Crystal & Symmetry & System & Functional & Ionization potential (IP) [eV] \\
\hline
CuBiSeTe & - & neutral Se on the Te site in a sheet, 32 atoms per supercell & vdW-DF3-opt2 & 5.1 \\
(010) In$_{3}$BAs$_{2}$Sb$_{2}$ surface & Cm, No. 8 & 8.4 Å thin film & HSE06 & 5.1 \\
(010) InAl$_{2}$P$_{3}$ surface & Cc, No. 9 & 5.9 Å thin film & r2SCAN+D4 & 5.6 \\
(001) silver sulfite surface & P2$_{1}$/c, No. 14 & 9.4 Å thin film & PBEsol & 6.1 \\
(001) barite-type strontium sulfate surface & - & 10.3 Å thin film & HSE06 & 8.1 \\
ZrSnSe$_{4}$ & P2$_{1}$/m, No. 11 & 2D form, 2-layer & rVV10 & 6.0 \\
(110) SnGe$_{3}$ surface & Pmm2, No. 25 & 7.1 Å film with H-terminated surfaces & HSE06 & 5.3 \\
Ga5As4Sb & I-4m2 & (100) surface, 4.1 Å film & HISS & 5.4 \\